{"formula": "the gas-phase reaction AsCl2(hmds) → AsCl2 + hmds", "case": "hmds: bis(trimethylsilyl)amido", "xc": "a collision-limit estimate on CCSD(T)//PBE0-D3(BJ)", "remark": "not checked against measurements", "upper-bound log10 k(p→∞) at 200 °C, with k in s⁻¹": -13.9, "upper-bound log10 k(p→∞) at 300 °C, with k in s⁻¹": -7.8, "upper-bound log10 k(p→∞) at 400 °C, with k in s⁻¹": -3.6}
{"formula": "gas-phase reaction Ga(OMe)3 → Ga(OMe)2 + OMe", "xc": "a collision-limit estimate on PBE0-D3(BJ)", "remark": "not checked against measurements", "upper-bound log10 k(p→∞) at 200 °C, with k in s⁻¹": -18.2, "upper-bound log10 k(p→∞) at 300 °C, with k in s⁻¹": -11.7, "upper-bound log10 k(p→∞) at 400 °C, with k in s⁻¹": -7.1}